Crystal & Space group & System & Method & Remark & Surface energy [J/m2] \\
\hline
Mo3WSi8 & Immm & (010) surface, 11.7 Å film & SevenNet-l3i5 (machine-learned potential) & - & 1.69 \\
L11 PtCu & R-3m & (10-10) surface, 5.5 Å film & DFT (PBE) & - & 1.79 \\
FePtPd2Ni2 & C2 & (100) surface, 6.5 Å film & EAM (force field) & - & 1.76 \\
SrPtGe3 & I4mm & (100) surface plane, 9.0 Å thick film & DFT-LDA & doubtful: it includes the strain energy of another functional's geometry & 0.94 \\
V3GeN & Cmcm & (110) surface, 8.6 Å film & r2SCAN meta-GGA & - & 2.36 \\
Si5C3 & Cm & (010) surface plane, 8.0 Å thick film & PBE+D3(BJ) & doubtful: it includes the strain energy of another functional's geometry & 1.32 \\
Li2CoTiO4 & C2/m & (010) surface plane, 7.4 Å thick film & DFT (PBE) & doubtful & 1.38 \\
L12 PtCu3 & - & (111) surface plane, 8.6 Å thick film & DFT (PBEsol) & doubtful: it includes the strain energy of another functional's geometry & 1.73 \\